Formula, Method, E_seg [eV per solute], GB embrittlement potency [eV per solute], Segregation energy of the least strongly bound solute atom [eV], e_GB [Å]
Cu Σ5(310) with B, DFT (PBE), -1.33, -0.710, -1.33, 0.477
B-doped Co Σ5(310) grain boundary, VASP (PBEsol), -1.69, -0.664, -1.69, 0.389
Ru Σ7(21-30) grain boundary with B, our DFT code (PBE), -2.14, -0.401, -2.14, 0.377